First-principles data

HgGaGeI(001) surface (Pmma) by r2SCAN+rVV10 → surface energy 0.15 J/m²
B$_2$SbAs (I$\bar{4}$2d) by HSE06+D3 → magnetic moment 0.00 μB per atom